First-principles data

| compound | symmetry | system | method | remark | result |
|---|---|---|---|---|---|
| RbWCl₆ | R3̄m | - | DFT (PBEsol) | - | cell volume per atom 27.6 Å3/atom |
| NbMoSe2Te2 | Cm | sheet, 1 layer | SevenNet-l3i5 (machine-learned potential) | doubtful: it includes the strain energy of another functional's geometry | ΔH_f -0.54 eV per atom |
| paramontroseite vanadium dioxide | - | - | PBEsol+SOC | - | N(E) within ~0.4 eV of E_F 0.524 states/eV per atom; maximum local spin moment 1.021 μB; largest orbital moment magnitude on any atom 0.025 μB |
| L21 TiMn₂Al | - | (110) face, 10.4 Å thick | r2SCAN meta-GGA | doubtful | net spin moment 1.13 Bohr magnetons per atom |
| TaWMo | I4mm | (100) face, 12.7 Å thick | DFT-LDA | - | WF 3.91 eV |
| LaYAgZn | P4mm | (110) face, 10.2 Å thick | PET-MAD-S 1.6 (machine-learned potential) | - | surface energy σ 0.93 J m⁻² |
| Ba₂Ag₃Al₄Sn | P4̄m2 | neutral Ag_Al (site 2 of 3), cell size N_atoms = 30 | r2SCAN meta-GGA | - | N(E) within ~0.4 eV of E_F 0.502 states/eV per atom |
| Sr₂La₂CoTe₂O₁₂ | R3̄ | - | DFT (PBEsol) | doubtful: the gap is so narrow that the bands may be inverted | conduction-band effective mass 6.41 m0 |